At the r2SCAN+rVV10 level, rhombohedral Cd$_5$SeS$_4$ (R3m, No. 160) shows a heat of formation of -0.77 eV per atom.

According to r2SCAN, monoclinic CeY$_{11}$Co$_{35}$GaB$_{24}$ (Cm, No. 8) has a heat of formation of -0.39 eV per atom.

According to r2SCAN, cubic Cu$_2$NiSi (copper nickel silicide) (F$\bar{4}$3m, No. 216) has a heat of formation of -0.17 eV per atom.

According to r2SCAN+U+rVV10, triclinic CuGeO$_3$ (P$\bar{1}$, No. 2) has a heat of formation of -1.36 eV per atom.

At the r2SCAN level, tetragonal KNaLaNbO$_5$ (P4/nmm, No. 129) shows a heat of formation of -2.94 eV per atom.

According to r2SCAN+rVV10, trigonal KLiAgSbS$_4$ (P3$_1$, No. 144) has a heat of formation of -0.75 eV per atom.

According to r2SCAN, tetragonal Ru-Pt-Zn compound Ru$_2$PtZn$_6$ (I4/mmm, No. 139) has a heat of formation of -0.14 eV per atom.

At the r2SCAN level, monoclinic Ti-Ta-Pd compound Ti$_6$TaPd$_9$ (P2/m, No. 10) (no spin) shows a heat of formation of -0.56 eV per atom.

At the r2SCAN+rVV10 level, cubic PbLu$_2$S$_4$ (lead lutetium sulfide) (Fd$\bar{3}$m, No. 227) shows a heat of formation of -1.81 eV per atom.

According to r2SCAN, PbSnO3 (R-3) has a heat of formation of -1.62 eV per atom.

At the r2SCAN+rVV10 level, monoclinic K$_2$HgCd$_2$Te$_4$ (potassium mercury cadmium telluride) (C2/c, No. 15) shows a heat of formation of -0.73 eV per atom.

According to r2SCAN, orthorhombic Au$_4$Ga$_2$Ge$_7$ (gold gallium germanide) (Amm2, No. 38) has a heat of formation of 0.02 eV per atom.

At the r2SCAN+U level, monoclinic WO$_2$ (tungsten oxide) (P2$_1$/c, No. 14) shows a heat of formation of -1.84 eV per atom. In experiments on it, the formation enthalpy is -134 kcal/mol.

At the r2SCAN+rVV10 level, orthorhombic IrPO$_4$ (Cmcm, No. 63) shows a heat of formation of -1.60 eV per atom.

According to r2SCAN, orthorhombic Sc$_2$ZrTaOs$_3$Ir (Pmm2, No. 25) has a heat of formation of -0.70 eV per atom.

According to r2SCAN, hexagonal K$_2$Hf$_3$Pd$_9$P$_7$ (potassium hafnium palladium phosphide) (P$\bar{6}$, No. 174) has a heat of formation of -0.78 eV per atom.

At the r2SCAN level, MgNi (Cmcm) shows a heat of formation of -0.01 eV per atom.

At the PBEsol level, trigonal BiNiPd$_2$Te$_3$ (bismuth nickel palladium telluride) (P3m1, No. 156) shows a heat of formation of -0.30 eV per atom.

According to r2SCAN+rVV10, monoclinic Ag$_2$HgGeTe$_2$Se$_2$ (C2, No. 5) has a heat of formation of -0.15 eV per atom.

At the r2SCAN+rVV10 level, La3AlBr3 (I4132) shows a heat of formation of -1.46 eV per atom.

According to HSE06, orthorhombic ThB$_4$O$_8$ (Pnma, No. 62) has a heat of formation of -2.86 eV per atom.

According to r2SCAN, Sc7C2O6 (Fm-3m) has a heat of formation of -2.86 eV per atom.

According to r2SCAN, kesterite Cu₂ZnGeS₄ has a heat of formation of -0.57 eV per atom.

According to r2SCAN, monoclinic Ba$_3$C$_{11}$O$_2$ (C2/m, No. 12) has a heat of formation of -0.75 eV per atom.